With DD-RSH-CAM, we obtain for Bi on S's site in Ge4Se3S [P-1] (an ordered alloy) (remark: this charge state isn't settled) a distance from the Bi atom to its nearest neighbour, Ge (charge +2) of 2.80 Å and a displacement of the Bi atom from the lattice site (charge +2) of 0.47 Å.